Computed values

(-111)-oriented monoclinic ZrO2 after surface hydroxylation (4.5 × 10¹⁴ OH/cm² in bridging sites), surface Zr atom (bonded to 6 O, and to I of the adsorbate; 1.6 Å below the adsorbate-free surface's top heavy atom) beside intact adsorbed EtI, θ = 0.75 nm⁻²
functional: r2SCAN on r2SCAN+rVV10 geometries
net Bader charge of the zirconium atom in the ground state: 2.61 e
Q_Bader of Zr (final state, incl. core-hole charge): 2.65 e